Calculated properties

With HSE06 hybrid DFT, we obtain for the Ti–Cl complex (TiSi–ClC) in 4H-silicon carbide (space group P6₃mc) (4H polytype, charge 0, spin 1/2, on the quasi-cubic site of C and the quasi-cubic site of Si, about Cs symmetry, nucleus: Si with 4 C at 1.84 to 1.94 Å, 2.7 Å from the atom with the most spin, mean of 2 alike) (remark: the ground state is unsure; the isotropic part lacks core polarization) an isotropic ²⁹Si hyperfine coupling a of -24.9 MHz and an axial ²⁹Si hyperfine coupling b (A∥ = a + 2b) of -0.97 MHz.